GaB3N2As2 (P3m1) / GFN1-xTB (tight binding) / lowest zone-centre optic mode frequency (negative when imaginary): 94.97 1/cm
CsKMgTe2 (P-4m2) / DFT-r2SCAN / lowest zone-centre optic mode frequency (negative when imaginary): 53.25 1/cm
BaSnS2 (P2_1/c), +2% strain along the [010] axis, no transverse cell relaxation / DFT-r2SCAN / lowest zone-centre optic mode frequency (negative when imaginary): 22.67 1/cm / average ε_∞: 6.155 / long-wavelength index of refraction (isotropic average): 2.481
BAl2P2As (Imm2) / PET-MAD-S 1.6 (machine-learned potential) / lowest zone-centre optic mode frequency (negative when imaginary): 124.3 1/cm
TlI, isolated sheet, in-plane ε_xx = ε_yy = +1.5% / rev-vdW-DF2 / lowest zone-centre optic mode frequency (negative when imaginary): 17.56 1/cm
ordered Na0.6K0.4F (R-3m) / SevenNet-l3i5 (machine-learned potential) / lowest zone-centre optic mode frequency (negative when imaginary): 63.63 1/cm
cubic GaSb, -0.8% [001] uniaxial strain / PET-OMat-S (machine-learned potential) / lowest zone-centre optic mode frequency (negative when imaginary): 211.4 1/cm
WMoSe4 (Pmmn), -0.5% uniaxial strain along [010] / MACE-MPA-0+D3(BJ) (machine-learned potential) / lowest zone-centre optic mode frequency (negative when imaginary): 22.11 1/cm
Sc2InAlN4 (P2/m), biaxially strained by -1.5% in the (001) plane / DFT (LDA) / lowest zone-centre optic mode frequency (negative when imaginary): 159.6 1/cm
Sn2Si (P3m1) / PET-OMat-S (machine-learned potential) / lowest zone-centre optic mode frequency (negative when imaginary): 34.05 1/cm
Na2NiO2 (I4/mmm) / PET-OMat-S (machine-learned potential) (remark: not the ground state) / lowest zone-centre optic mode frequency (negative when imaginary): 123.7 1/cm
CoCuAl2 (P4mm) / MACE-MPA-0 (machine-learned potential) / lowest zone-centre optic mode frequency (negative when imaginary): 145.1 1/cm
CuAu-I-type GaSb0.5As0.5, biaxially strained by +2.25% in the (100) plane / PET-OMAD-S+D3(BJ) (machine-learned potential) / lowest zone-centre optic mode frequency (negative when imaginary): 65.26 1/cm
Ru2Si5 (P4/mmm) / MACE-MPA-0 (machine-learned potential) / lowest zone-centre optic mode frequency (negative when imaginary): -25.63 1/cm
MgZn2Se3 (Imm2) / DFT-PBEsol / lowest zone-centre optic mode frequency (negative when imaginary): 63.14 1/cm / average ε_∞: 6.346 / long-wavelength index of refraction (isotropic average): 2.519
CdZn2P2 (P-42m) / PET-OMat-S (machine-learned potential) / lowest zone-centre optic mode frequency (negative when imaginary): -40.55 1/cm